First-principles data

- NiCo₄RhIr₂ (space group P4/mmm), neutral Rh antisite on the Ni site (Rh_Ni), 32-site supercell, all Δμ = 0 relative to the elemental phases: r²SCAN (remark: doubtful) formation energy 0.20 eV